Calculated properties

optB88-vdW//r2SCAN+rVV10 predicts that the reaction [CHO2]* + HfCp(NMe2)3 → NMe2* + [CHO2]Hf(C5H5)(NMe2)2* (HfCp(NMe2)3 = (cyclopentadienyl)tris(dimethylamido)hafnium) at a full inhibitor layer of HCOOH (bound by HCOOH + OH* → CHO2* + H2O; 6.7 per nm²), less one molecule per cell, on a-HfO₂ with an OH site density of 6.7 sites/nm² (1.19 nm² cell) (remark: not checked against measurements; one patch of a glass that a learned potential made) has an adsorbed-product state energy with respect to the isolated reactants of -1.46 eV. r2SCAN meta-GGA gives an O vacancy filled by one H in amorphous In-Ga-Zn oxide, In:Ga:Zn atomic ratio 5:1:6 (charge 0, with H bonded to Zn at 1.86 Å, In at 2.02 Å, In at 2.02 Å, and 2.70 Å from the nearest O) (remark: a learned potential made the glass) a Bader charge on H of -0.45 e.